DFT results

compound; space group; case; theory; remark; result
AlN(0001) with 3/4 ML of F (1 ML = one per top-layer Al atom); -; "surface Al atom (bonded to 3 N, and to C of the adsorbate; 1.7 Å below the adsorbate-free surface's top heavy atom; one of 2 alike) beside intact adsorbed AlMe3, coverage 1.00 per nm²"; HSE06 ΔSCF on r²SCAN+rVV10 geometries; "its lab check passed, but had no case like this; the slab has an unscreened polarization field; the slab's own field lowers the top's lines by roughly 0.55 eV against the substrate's; a bond of the surface opens"; Al 2p3/2 BE shift from the substrate signal -0.14 eV
vapor-phase conversion of AlH(CH3)2 to Al((CH3)3CNH)(CH3)2 by protonolysis with (CH3)3CNH2 (byproduct H2); -; -; ωB97M-V//ωB97X-D3(BJ); this method missed its lab check on activation energies; Δ‡H at 298 K (singlet PES, referenced to separated reactants) 1.0 kJ mol⁻¹
monoclinic ZrO2; P21/c; Nb on Zr's site next to Y on Zr's site, in its lowest form at each charge; HSEsol; not checked against measurements; "trace of the relaxation volume tensor for q = -1, E_F at the VBM 5.4 Å^3; relaxation volume at charge -1, Fermi level at the bottom of the conduction band 4.4 Å^3"
isolated TiO2(101) slab of 6 cation layers cleaved from bulk anatase (I41/amd); -; 2×1 cell, bare, doped with 1 Ge for Ti per 39 Å² cell, dopants in the second cation layer; one-shot HSE06 on r²SCAN+rVV10 orbitals and geometries; the same calculation in r2SCAN+rVV10 missed its lab check; E_seg of Ge from mid-film, negative = favorable -0.032 eV per Ge
a 6-atom Ni cluster on β-Si3N4(10-10) with 4.5 NH2 and 4.5 NH per nm²; -; lowest form found, unreacted with the surface; HSE06+D3(BJ)//r²SCAN+rVV10; "the same calculation in r2SCAN+rVV10 missed its lab check; an atom lies within the surface; the program warned about an electronic state"; average energy per atom needed to remove all atoms of the cluster from the surface to vacuum as free atoms 2.37 eV
amorphous gallium zinc oxide with an atomic Ga:Zn ratio of 1:1; -; "O atom (neighbours Ga at 1.85 Å (which has 4 O), Ga at 1.94 Å (4 O), Ga at 2.00 Å (5 O), Zn at 2.13 Å (4 O); 3.28 Å from the defect) at an O vacancy (charge +2; the missing O was bonded to 2 Ga and 1 Zn; nearest metals Ga at 2.7 Å, Ga at 3.2 Å, Ga at 3.3 Å, Zn at 3.4 Å and Ga at 3.5 Å), 1 eV broadening, energy scale calibrated to ZnO's measured peak"; r²SCAN with half a core hole; "such values missed their lab check; a learned potential made the glass; includes a lasting rearrangement of the glass"; "oxygen K-edge XAS onset (0.25 Mb cross-section threshold) 533.30 eV; E_centroid (O K-edge XAS, 528–548 eV) 539.37 eV; 1st peak energy in O K-XANES (of 4 peaks) 535.4 eV; O K-edge NEXAFS peak energy (2nd peak out of 4) 537.3 eV; energy of the 3rd of 4 peaks in the O K-edge XAS spectrum 539.6 eV; energy position of peak 4 of 4 in the O K-edge X-ray absorption near-edge structure 541.4 eV"
amorphous multicomponent oxide with In, Ga and Zn cations in a mole ratio of 2:1:2; -; "In atom (neighbours O at 2.06, 2.11, 2.19, 2.26, 2.29 and 2.49 Å; nearest metal Ga at 2.86 Å; 5.68 Å from the defect) at an O vacancy holding one H (charge 0; as H on metal; the missing O was bonded to 2 In and 1 Zn; nearest metals Zn at 1.8 Å, In at 2.2 Å, In at 2.3 Å, Zn at 2.9 Å and Ga at 3.5 Å)"; HSE06 on r²SCAN geometries; "a learned potential made the glass; it may ionize in a larger cell; this form is never the stable one in HSE06"; "spin-up minus spin-down s-electron count in the atomic PAW sphere 0.007 electrons; p-orbital spin population in the atom's PAW sphere 0.004 electrons; local d spin magnetization in the PAW sphere 0.001 electrons"
Ge on Ti's site in amorphous Ti35Al15N50; -; mean over sites; RPBE on r²SCAN geometries; "not checked against measurements; a learned potential made the glass; some hops don't start from their lowest state; sites were chosen for an easy hop of the host's atom"; migration energy for exchange with a neighbouring Ti vacancy 0.40 eV
adsorbed CH3 on iPr-dad-precovered (1.2 nm⁻²) Al/Ni-terminated NiAl(110); -; 1.64 nm² cell, iPr-dad: 1,4-diisopropyl-1,4-diazabutadiene; r²SCAN+rVV10//rev-vdW-DF2; "the same calculation in rev-vdW-DF2 missed its lab check on clean surfaces; the clean surface's cell may differ in width"; change in adsorption energy relative to the clean surface (positive = weaker binding) 0.02 eV
a shorted capacitor of wurtzite Al0.67Sc0.33N (0001) between Pt(111) electrodes; -; 8 cation planes thick, ordered alloy with zigzag chains of the rarer cation, fcc Pt strained to fit the film, single domain, with 1/3 F added for each outermost cation at its top interface, polarized away from the top interface; TASK on r²SCAN+rVV10 geometries; "not checked against measurements; an interface reacted"; out-of-plane electric field in the film (negative when opposite to the polarization) 0.7 MV/cm
BaF2(111) slab; -; ligand transfer F* + BCl3 → Cl* + BFCl2, which hands Cl to a top Ba atom (originally bonded to 7 F), 1.48 nm² cell; HSE06-D3(BJ)//r²SCAN+rVV10; not checked against measurements; "E(most strongly bound state found) − E(separated reactants) -2.59 eV; energy of the separated products relative to the most strongly bound state found 1.61 eV"
Cu at the Σ11 (113)[1-10] symmetric tilt grain boundary in bcc Mo; -; substituting for Mo, 1.01 solute atoms per nm²; PBEsol + Landauer transport; "the same calculation in r2SCAN missed its lab check on pure metals' clean boundaries; may not be converged"; "solute contribution to the specific grain boundary resistance 0.036 fΩ m²; area-specific resistance 0.853 fΩ m²; mean electron reflectivity 51.8 %; ballistic Landauer conductance per unit area 0.6075 ×10¹⁵ S/m²"